- BaCdF$_4$ [Cmc2$_1$]: DFT-r2SCAN density 5.269 g/cm³, mean distance to the nearest neighbour 2.268 Å, lattice constant a 4.391 Å, lattice constant b 15.93 Å, lattice constant c 5.871 Å, mean distance from the Cd site to its 6 nearest neighbours 2.223 Å
- Ba2ZnIn [Fm-3m]: DFT (LDA) computed band gap 0.00 eV
- HfSe$_2$I$_2$ [C2/m]: BEEF-vdW computed band gap 1.44 eV
- SrPbCdO$_2$ICl [Cm]: DFT-PBEsol static dielectric constant 15.4
- SrLaPd2 [P4/mmm]: PBEsol+SOC (remark: doubtful: it includes the strain energy of another functional's geometry) formation energy -0.63 eV/atom
- Cd$_2$AlNO$_2$ [Cmc2$_1$]: MS1 formation energy -1.25 eV/atom
- As2BiCsZn4 [P4/mmm], ε_[001] = +1%, uniaxial: HISS (remark: without LO-TO splitting) highest zone-center phonon 224 cm-1
- SeO$_2$ [Pmc2$_1$], +2% uniaxial strain along [010]: DD-r²SCANH computed smallest direct gap 6.706 eV
- AuSn$_2$Sb [R$\bar{3}$m], +2% biaxial strain in the (0001) plane: DFT-PBEsol volume 25.3 Å³/atom
- ZrTiAs [I4/mmm], at 15 GPa: DFT-HSE06 density of states within about 0.2 eV of the Fermi level 0.340 states/eV per atom
- ScLiGa$_2$ [R$\bar{3}$m]: DFT-PBEsol (remark: without LO-TO splitting) highest zone-center phonon 471 cm-1
- Ca2Cd3Se4Te [Cm], +2.25% uniaxial strain along [100], other dimensions held: optB88-vdW computed smallest direct gap 1.007 eV